DFT results

With DFT (PBE), we obtain for PtNiGe2 [Pmn2_1] a longest center-to-vertex distance in the Ge coordination polyhedron of 2.636 angstrom.
Calculations on Ge2BiSb3Te8 [Cm] (under uniaxial strain of -1.6% in the [100] direction) with DFT (PBEsol) yield a longest center-to-vertex distance in the Ge coordination polyhedron of 3.403 angstrom and a ⟨ε_⊥⟩ of 0.414 %.
With DFT-LDA, we obtain for Ge8Si7C [Cm] (under uniaxial strain of -2.4% in the [001] direction) a longest center-to-vertex distance in the Ge coordination polyhedron of 2.429 angstrom and a ⟨ε_⊥⟩ of 0.622 %.
Calculations on ordered ZnGe0.5Si0.5N2 [P2_1] (biaxially strained by -3% in the (001) plane) with DFT (PBEsol) yield a longest center-to-vertex distance in the Ge coordination polyhedron of 1.844 angstrom and an out-of-plane strain ε_⊥ for the (001) orientation of 2.439 %.
Calculations on CuGe3Te4 [Cmmm] with DFT (PBE) yield a longest center-to-vertex distance in the Ge coordination polyhedron of 3.009 angstrom.
With r2SCAN meta-GGA, we obtain for CoNi3GeSi3 [Pm] (+1% biaxial strain in the (010) plane) a longest center-to-vertex distance in the Ge coordination polyhedron of 2.648 angstrom and an out-of-plane strain ε_⊥ for the (010) orientation of -1.617 %.
With DFT (PBEsol), we obtain for ordered Si0.5Ge0.5 [Pmma] (biaxially strained by -3% in the (010) plane) a longest center-to-vertex distance in the Ge coordination polyhedron of 2.400 angstrom and an out-of-plane strain ε_⊥ for the (010) orientation of 1.948 %.
With r2SCAN meta-GGA, we obtain for Pt2Ge3 [Pnma] (under uniaxial strain of +2.4% in the [001] direction) a longest center-to-vertex distance in the Ge coordination polyhedron of 2.643 angstrom and a ⟨ε_⊥⟩ of -0.907 %.
Calculations on TiGeSi [Fdd2] with DFT (PBEsol) yield a longest center-to-vertex distance in the Ge coordination polyhedron of 2.813 angstrom.
With DFT (PBEsol), we obtain for GeSi2 [Cm] (under uniaxial strain of +1% in the [100] direction) a longest center-to-vertex distance in the Ge coordination polyhedron of 2.470 angstrom and a ⟨ε_⊥⟩ of -0.229 %.
Calculations on GeSi2O6 [C222] (biaxially strained by +3.6% in the (100) plane) with DFT (PBEsol) yield a longest center-to-vertex distance in the Ge coordination polyhedron of 1.747 angstrom and an out-of-plane strain ε_⊥ for the (100) orientation of -3.515 %.
With DFT (PBE), we obtain for ordered Ge0.75Si0.25O2 [P2/m] (under uniaxial strain of -0.8% in the [001] direction) a longest center-to-vertex distance in the Ge coordination polyhedron of 1.952 angstrom and a ⟨ε_⊥⟩ of 0.243 %.
With DFT (PBE), we obtain for GeSi3O8 [Cmmm] (-3% biaxial strain in the (010) plane) a longest center-to-vertex distance in the Ge coordination polyhedron of 1.937 angstrom and an out-of-plane strain ε_⊥ for the (010) orientation of 0.898 %.
With DFT (PBE), we obtain for SnGe3HfSiN8 [Pm] (under uniaxial strain of -0.75% in the [100] direction) a longest center-to-vertex distance in the Ge coordination polyhedron of 1.934 angstrom and a ⟨ε_⊥⟩ of 0.237 %.
With r2SCAN meta-GGA, we obtain for Si3GeSn2 [Imm2] a longest center-to-vertex distance in the Ge coordination polyhedron of 2.606 angstrom.
Calculations on ordered Sn0.5Ge0.25Si0.25 [Pmm2] (biaxially strained by +0.75% in the (100) plane) with r2SCAN meta-GGA yield a longest center-to-vertex distance in the Ge coordination polyhedron of 2.659 angstrom and an out-of-plane strain ε_⊥ for the (100) orientation of -0.404 %.
With DFT (PBE), we obtain for ordered Sn0.5Ge0.5OS [Cmmm] a longest center-to-vertex distance in the Ge coordination polyhedron of 2.032 angstrom.
With DFT (PBEsol), we obtain for ordered PtGe0.25Si0.75 [Pm] (under uniaxial strain of -1.2% in the [100] direction) a longest center-to-vertex distance in the Ge coordination polyhedron of 2.900 angstrom and a ⟨ε_⊥⟩ of 0.406 %.
With rev-vdW-DF2, we obtain for Cu3GeO4 [Cm] (at p = 6 GPa) a longest center-to-vertex distance in the Ge coordination polyhedron of 2.072 angstrom and a (V − V_0)/V_0 of -9.903 %.
With DFT (PBE), we obtain for Pt3NiGeSi3 [Pm] (at p = 16 GPa) a longest center-to-vertex distance in the Ge coordination polyhedron of 2.693 angstrom and a (V − V_0)/V_0 of -7.693 %.
With DFT (PBE), we obtain for Ge2SiC [Pmm2] (+2% uniaxial strain along [010]) a longest center-to-vertex distance in the Ge coordination polyhedron of 2.518 angstrom and a ⟨ε_⊥⟩ of -0.482 %.
With DFT (PBE), we obtain for ordered Sn0.5Ge0.5N [Ima2] (biaxially strained by +0.5% in the (001) plane) a longest center-to-vertex distance in the Ge coordination polyhedron of 1.932 angstrom and an out-of-plane strain ε_⊥ for the (001) orientation of -0.199 %.
With PBE+D3(BJ), we obtain for Sn2GeSe6 [C2/m] (biaxially strained by +1.2% in the (001) plane) a longest center-to-vertex distance in the Ge coordination polyhedron of 2.637 angstrom and an out-of-plane strain ε_⊥ for the (001) orientation of -0.872 %.
Calculations on GeSi3 [Pm] (-1.5% biaxial strain in the (001) plane) with DFT (PBE) yield a longest center-to-vertex distance in the Ge coordination polyhedron of 2.437 angstrom and an out-of-plane strain ε_⊥ for the (001) orientation of 0.617 %.
Calculations on ordered Ge1.5Si1.5N4 [Pm] (biaxially strained by +1.5% in the (100) plane) with DFT (PBE) yield a longest center-to-vertex distance in the Ge coordination polyhedron of 1.882 angstrom and an out-of-plane strain ε_⊥ for the (100) orientation of -1.180 %.
With DFT (PBE), we obtain for HfSi5C4Ge2 [Pmm2] (biaxially strained by +1.6% in the (100) plane) a longest center-to-vertex distance in the Ge coordination polyhedron of 2.437 angstrom and an out-of-plane strain ε_⊥ for the (100) orientation of -0.991 %.
With DFT (PBEsol), we obtain for Pd5PtGe3 [Amm2] (biaxially strained by -3% in the (001) plane) a longest center-to-vertex distance in the Ge coordination polyhedron of 2.828 angstrom and an out-of-plane strain ε_⊥ for the (001) orientation of 4.644 %.
Calculations on ordered Sn0.25Ge0.75S0.5Se0.5 [Pm] (under uniaxial strain of +1.2% in the [010] direction) with rev-vdW-DF2 yield a longest center-to-vertex distance in the Ge coordination polyhedron of 2.638 angstrom and a ⟨ε_⊥⟩ of -0.483 %.
Calculations on ordered Sn0.25Ge0.5Si0.25O2 [C2] (biaxially strained by +1.5% in the (100) plane) with DFT (PBEsol) yield a longest center-to-vertex distance in the Ge coordination polyhedron of 1.758 angstrom and an out-of-plane strain ε_⊥ for the (100) orientation of -0.754 %.
Calculations on ordered PtGe0.375Si0.625 [Pm] (biaxially strained by +0.5% in the (001) plane) with DFT (PBEsol) yield a longest center-to-vertex distance in the Ge coordination polyhedron of 2.954 angstrom and an out-of-plane strain ε_⊥ for the (001) orientation of -0.518 %.
With DFT (PBE), we obtain for ordered GeS0.5Te0.5 [Cm] (under uniaxial strain of +1.2% in the [100] direction) (remark: doubtful: the result may have an error that comes from the set-up or the analysis) a longest center-to-vertex distance in the Ge coordination polyhedron of 3.247 angstrom.
With r2SCAN meta-GGA, we obtain for VTi3Si2Ge2 [Pm] (biaxially strained by +2.4% in the (010) plane) a longest center-to-vertex distance in the Ge coordination polyhedron of 3.032 angstrom and an out-of-plane strain ε_⊥ for the (010) orientation of -1.859 %.